Simulation summary

PBE+D3(BJ) gives InGaSSe (space group P3m1) (+3% biaxial strain in the (0001) plane) a cell parameter a of 3.932 Å, a c-axis lattice parameter of 15.63 Å, a ρ of 4.689 g/cm3, an avg. NN distance r<sub>NN</sub> of 2.530 Å, a shortest bond length from Se to its first coordination sphere of 2.526 Å and a maximum distance from Se to its first-shell neighbors of 2.634 Å.

revPBE gives CoNi<sub>2</sub>Si<sub>6</sub> (space group Cmcm, No. 63) (remark: doubtful: it includes the strain energy of another functional's geometry) an enthalpy of formation of -0.32 eV/atom.

PBEsol+D3(BJ) gives ordered In<sub>0.2</sub>Ga<sub>0.2</sub>Al<sub>0.6</sub>As (space group R3m, No. 160) a theoretical E<sub>gap</sub> of 0.34 eV.

GGA-PBEsol gives TaNbCN (space group P4/mmm) a min. optical phonon freq. at Γ (imag. as negative) of 125.6 cm^-1.

GGA-PBE predicts that Al6NP3Sb2 (space group P3m1) has a density of electronic states g(E) within roughly 0.4 eV on either side of the Fermi level of 0.094 states/eV per atom.

When CsI (Pm-3m) is measured, the band gap is 6.2 eV. GW (G0W0 from PBEsol) gives cubic CsI a theoretical E<sub>gap</sub> of 5.64 eV.

LDA gives LiPO<sub>2</sub>H<sub>2</sub> (space group C2/m, No. 12) a hole conductivity effective mass (directional harmonic mean) of 3.221 m_e.

GGA-PBEsol predicts that Co<sub>2</sub>PtNi (space group Cmmm, No. 65) (-0.75% uniaxial deformation along [001]) has a net spin moment of 1.11 μB/atom.

r²SCAN predicts that ordered Sn<sub>0.5</sub>Ge<sub>0.5</sub>Se<sub>0.25</sub>Te<sub>0.75</sub> (space group Cm, No. 8) (-1.5% uniaxial deformation along [001]) has a hole conductivity effective mass (directional harmonic mean) of 0.224 m_e.

GGA-PBEsol gives Sr<sub>2</sub>TiSnO<sub>6</sub> (space group P4/mmm, No. 123) a cell parameter a of 5.622 Å, a c-axis lattice parameter of 3.994 Å, a ρ of 5.759 g/cm3, an avg. NN distance r<sub>NN</sub> of 2.130 Å, a shortest bond length from O to its first coordination sphere of 1.937 Å and a maximum distance from O to its first-shell neighbors of 2.039 Å.

GGA-PBE gives ordered TiTa<sub>0.5</sub>Nb<sub>0.5</sub>N<sub>2</sub> (space group P2/m, No. 10) a shortest bond length from Ti to its first coordination sphere of 2.125 Å and a maximum distance from Ti to its first-shell neighbors of 2.149 Å.

HSE06@PBE gives Zn2SSe (space group P3m1) (+1.5% uniaxial strain along [11-20], other dimensions held) a theoretical smallest direct gap of 2.310 eV.